Computed values

Compound; Functional; Unrelaxed interfacial cleavage energy [J/m²]; Interfacial spacing [Å]; Contact work function [eV]; VL shift on addition of the two-dimensional layer [eV]
TaSe2–ML MoSe2 interface; r²SCAN+rVV10; 0.311; 3.42; 5.61; -0.205
monolayer PtTe2 on Cu(100); r²SCAN+rVV10; 1.34; 2.35; 4.68; -0.0505
monolayer GaS on TaS2; r²SCAN+rVV10; 0.250; 3.34; 6.13; -0.241
Cu(110)–ML MoTe2 interface; r²SCAN+rVV10; 1.03; 2.42; 4.47; -0.302